N on O's site in amorphous Ga-Zn oxide (Ga:Zn = 1:1) (at an O site originally bonded to Ga at 1.85 Å, Ga at 1.89 Å, Zn at 1.97 Å, Fermi level at the conduction band minimum, against ½N2 and ½O2) was studied in HSE06 (relaxed in HSE06) (remark: a learned potential made the glass; not checked against measurements, and a related check on crystals missed; one site in one model), where its formation energy (charge +1) equals 6.36 eV and its formation energy (charge 0) equals 4.65 eV. CHCHC adsorbed on Al/Cu-terminated θ-CuAl2(101) was studied in r²SCAN+rVV10//rev-vdW-DF2 (remark: the same calculation in rev-vdW-DF2 missed its lab check), where its formation energy (against CH4(g) and H2(g)) equals 4.49 eV. Within RPBE//rev-vdW-DF2, SiHI2/IrSi(011) (b < a < c setting, Si-terminated) with 19.1 Ir/nm² preadsorbed (1.57 nm² surface supercell) (remark: the same calculation in rev-vdW-DF2 missed its lab check on clean surfaces; the surface itself rearranges; an adsorbed state may be short-lived) is found to have a formation energy (against HI(g), SiH4(g) and H2(g)) of -2.85 eV. N on O's site near the interface of amorphous Al2O3 on amorphous InGaZnO4 (2.6 Å into the amorphous Al2O3 from interface 2, at a site bonded to 2 Al, Fermi level at the VBM of amorphous InGaZnO4, against N2 molecules and O2 molecules) was studied in hybrid DFT (HSE06) (remark: one site in one model; its depth differs with its charge; not checked against measurements), where its formation energy (charge +1) equals 3.27 eV. substitutional Sn on an Zn site near the amorphous Al2O3/amorphous InGaZn4O7 interface (1.4 Å into the amorphous InGaZn4O7 from interface 2, at a site bonded to 4 O, Fermi level at the VBM of amorphous InGaZn4O7, against grey Sn and hcp Zn) was studied in DFT (r2SCAN) (remark: one site in one model; not checked against measurements), where its formation energy (charge +1) equals 0.23 eV and its formation energy (charge 0) equals 1.14 eV. Within DFT (r2SCAN), H_i near the a-Al2O3/a-Si3N4 interface (within amorphous Si3N4, 2.4 Å off interface 2, attached to 1 N in charge state q = +1, to 1 Si in charge state q = -1, electron chemical potential at the VBM of a-Si3N4, H2 molecules as reference) (remark: one site in one model; its depth differs with its charge; not checked against measurements) is found to have a formation energy (charge +1) of -2.41 eV. O interstitial in amorphous In-Ga-O (In:Ga = 1:5) (at a site where it rests at charge 0 as a peroxide ion, with O bonded to Ga at 1.86 Å, Ga at 2.35 Å, and O bonded to Ga at 2.04 Å, Ga at 2.19 Å, In at 2.32 Å, Fermi level at the conduction band minimum, against ½O2) was studied in HISS (remark: a learned potential made the glass; not checked against measurements, and a related check on crystals missed; one site in one model; includes a lasting rearrangement of the glass), where its formation energy (charge 0) equals 0.86 eV and its formation energy (charge -2) equals -2.82 eV. Within RPBE//rev-vdW-DF2, CH3CH(CH3)NC(CH2)NCH(CH3)CH3 on the Al/Cu-terminated η2-CuAl(001) surface, with a the longest and b the shortest cell axis (remark: the same calculation in rev-vdW-DF2 missed its lab check) is found to have a formation energy (against CH4(g), NH3(g) and H2(g)) of 8.40 eV. Within hybrid DFT (HSE06), H interstitial in amorphous In-Si-O (In:Si = 14:1) (mean of 7 sites each with 3 In neighbours, EF = E_CBM, ½H2 reference) (remark: a learned potential made the glass; not checked against measurements) is found to have a formation energy (charge -1, counting only the hydride at -1) of 1.72 eV. Within r²SCAN+rVV10//rev-vdW-DF2, SiH3SiH2SiH2* on NiSi(010) (Ni/Si termination, cell with b < a < c) (remark: the same calculation in rev-vdW-DF2 missed its lab check; an adsorbate has partly split) is found to have a formation energy (against SiH4(g) and H2(g)) of -2.33 eV. H_i near the SiO2/Al0.25Ga0.75N interfaces (polar faces of Al0.25Ga0.75N) (3.6 Å on the SiO2 side of interface 2 (N-face Al0.25Ga0.75N(000-1)/a-SiO2), bonded to 1 O at charge +1 and 1 Ga at charge -1, EF = VBM(Al0.25Ga0.75N), reservoir: H2 molecules) was studied in DFT (r2SCAN) (remark: one site in one model; not checked against measurements), where its formation energy (charge +1) equals -2.49 eV. Within rev-vdW-DF2, surface-bound Ni atom on Al-terminated NiAl(100) (remark: this method missed its lab check) is found to have a formation energy (against Ni(s)) of -0.21 eV. CH3CHI on I-precovered Ir(111) (4.8 I/nm²) (1.03 nm² surface supercell) was studied in optB88-vdW//rev-vdW-DF2 (remark: the same calculation in rev-vdW-DF2 missed its lab check on clean surfaces; an adsorbed state may be short-lived), where its formation energy (against CH4(g), HI(g) and H2(g)) equals 1.17 eV. Ru(C6H6)(ads) on RuAl(110) with Al/Ru termination was studied in rev-vdW-DF2 (remark: this method missed its lab check), where its formation energy (against Ru(s), CH4(g) and H2(g)) equals 5.77 eV. Within HISS, F occupying the oxygen site in underdense a-InGaZnO4 (ρ = 5.24 g cm⁻³) (for EF at the conduction band minimum and ½F2 and ½O2 reservoirs, at the oxygen site formerly bound to gallium at 1.86 and 1.90 Å and zinc at 2.03 and 2.27 Å) (remark: a learned potential made the glass; not checked against measurements; one site in one model; includes a lasting rearrangement of the glass) is found to have a formation energy (charge +1) of 0.10 eV. H_i in the interfacial region of SiO2 on Si(001) (interface 1, depth 2.7 Å (a-SiO2), coordinated by 1 O at charge +1 and by 1 Si at charge -1, EF = Si VBM, H2 reference molecules) was studied in hybrid DFT (HSE06) (remark: one site in one model; its depth differs with its charge; not checked against measurements), where its formation energy (charge +1) equals 0.97 eV. SiH3SiHSiH3 on the Si-terminated (10-12) surface of TaSi2 precovered with 9.2 Cl/nm² (1.53 nm² surface supercell) was studied in RPBE//rev-vdW-DF2 (remark: the same calculation in rev-vdW-DF2 missed its lab check on clean surfaces; the surface itself rearranges; the layer rearranges into a higher form than its reference, and a lower one may exist; the layer has a lower arrangement that the search missed; may include a further rebuilding of the surface; the layer is metastable), where its formation energy (against SiH4(g) and H2(g)) equals 2.07 eV. Sc(N(CH3)2)2 adsorbed on Sc/Si-terminated ScSi(010) (axes c < a < b) was studied in optB88-vdW//rev-vdW-DF2 (remark: the same calculation in rev-vdW-DF2 missed its lab check), where its formation energy (against Sc(s), CH4(g), NH3(g) and H2(g)) equals 0.73 eV. Within HISS, an O vacancy near the interfaces of HfO2 over SiO2 on Si(001) (3.6 Å into the amorphous HfO2 from interface 3, the second interface of SiO2 with HfO2, at a site bonded to 3 Hf, Fermi level at the VBM of Si, against O2 molecules) (remark: one site in one model; not checked against measurements) is found to have a formation energy (charge +1) of 6.00 eV and a formation energy (charge 0) of 6.69 eV. Within HSE06 (relaxed in HSE06), the O-site F dopant in amorphous InGaZnO (In/Ga/Zn = 1/1/2) (O site, d(O–Ga) = 1.84, 1.88 Å and d(O–Zn) = 1.97 Å in the pristine structure, EF = E_CBM, chemical potentials from ½F2 and ½O2) (remark: a learned potential made the glass; not checked against measurements; one site in one model; includes a lasting rearrangement of the glass) is found to have a formation energy (charge +1) of -0.70 eV. atomic hydrogen adsorbed on the Si-terminated (10-12) surface of NbSi2 with 7.8 preadsorbed CH3O per nm² (1.53 nm² surface supercell) was studied in r²SCAN+rVV10//rev-vdW-DF2 (remark: the same calculation in rev-vdW-DF2 missed its lab check on clean surfaces; the surface itself rearranges), where its formation energy (against H2(g)) equals -0.17 eV and its change in adsorption energy from the clean surface (positive if weaker) equals 0.37 eV. BH2 on Pt(111) was studied in r²SCAN+rVV10//rev-vdW-DF2 (remark: the same calculation in rev-vdW-DF2 missed its lab check; some starts fell apart, so it may be short-lived), where its formation energy (against BH3(g) and H2(g)) equals -2.43 eV. Within DFT (r2SCAN), N substituting for O near the interface of Al2O3 on GaN(0001) (4.7 Å into the amorphous Al2O3 from interface 1, the Ga face, (0001), of GaN against Al2O3, at a site bonded to 3 Al, Fermi level at the VBM of GaN, against N2 molecules and O2 molecules) (remark: one site in one model; not checked against measurements) is found to have a formation energy (charge +1) of 5.79 eV, a formation energy (charge 0) of 5.26 eV and a formation energy (charge -1) of 5.83 eV. Within rev-vdW-DF2, Ni(CH3N(CH3)CH2CHN(CH3)CH3)Cl2* on Ni(111) (remark: this method missed its lab check; some starts fell apart, so it may be short-lived) is found to have a formation energy (against Ni(s), CH4(g), NH3(g), HCl(g) and H2(g)) of 2.65 eV.